Calculated properties

1. Ga4Al2P5Sb (space group Pm): RPBE+D3 (remark: doubtful: it includes the strain energy of another functional's geometry) formation energy -0.4 eV/atom
2. wurtzite MgO (space group P63mc): GGA-PBE (remark: doubtful: it includes the strain energy of another functional's geometry) energy relative to the rocksalt structure 75.31 meV/atom
3. SnSiO4 (space group C2), +1% uniaxial strain along [001]: HSE06@PBE computed band gap 4.8 eV
4. Zn2SnGeN4 (space group Pc), +1.5% uniaxial strain along [001]: GGA-PBE (remark: doubtful: the differences between the cells may be largely numerical noise or rounding) hole mass (harmonic mean over directions) 0.267 m_e